Crystal & Space group & Functional & Remark & Highest Γ-point phonon frequency [cm^-1] \\
\hline
CdHg$_{5}$S$_{2}$Te$_{4}$ & P3m1, #156 & DFT-PBEsol & without LO-TO splitting & 256 \\